compound, space group, case, method, result
2H-MoSSe, No. 186, hydrogen in an interstitial position, DD-RSH-CAM, E(+/0) - E_VBM 0.89 eV; E_CBM - E(+/0) 0.44 eV
α-quartz GeO2, No. 152, "migration of the aluminum interstitial, charge state +1", HSE06, E_mig for 3D diffusion 2.70 eV